Calculated properties

crystal	space group	functional	nearest-neighbour bond length d(Cu–Ge) [angstrom]	nearest-neighbour bond length d(Y–Cu) [angstrom]	nearest-neighbour bond length d(Y–Ge) [angstrom]
Y2CuGe	#38	r²SCAN	2.60	2.98	2.98